DFT results

Crystal	Space group	Case	Functional	Remark	Result
Ti3Ru5	P-6m2	-	rev-vdW-DF2	-	density of states within about 0.2 eV of the Fermi energy 1.332 states/eV per atom
VW3CN3	Amm2	-	MACE-MPA-0 (machine-learned potential)	without LO-TO splitting	ω_max(Γ) 570 1/cm
SiTe	Cmc21	-1% biaxial strain in the (010) plane	r²SCAN+D3(BJ)	-	a 3.794 angstrom; lattice constant b 14.86 angstrom; lattice parameter c 4.018 angstrom; theoretical density 4.564 g/cm3; nearest-neighbor distance averaged over all atoms 2.440 angstrom; shortest Si–neighbor distance in the first coordination shell 2.355 angstrom
ScZn3AlO6	R3m	-	DFT-r2SCAN	-	volume per atom 11.2 Å³/atom
TaNbPd₂	P4/mmm	-	HSE12s	-	density of states within about 0.2 eV of the Fermi energy 0.664 states/eV per atom
AgCuCdSnSeS₃	P1	+3% biaxial strain in the (010) plane, other dimensions held	DFT-HSE06	-	calculated E_g^dir 1.035 eV; strain-induced change in total energy 15.87 meV per atom; ⟨σ_∥⟩ (tension positive) 3.317 GPa
CaVSb₂	R3m	-	PBEsol+DMFT	-	largest long-lived d-shell local moment in the paramagnetic state 2.197 μB; max. d-shell μ_inst 2.692 μB
GaAlN₂	R3̄m	+0.75% uniaxial strain along [0001]	DFT-r2SCAN	-	strain-induced change in total energy 0.811 meV per atom; uniaxial stress σ (positive in tension) 4.674 GPa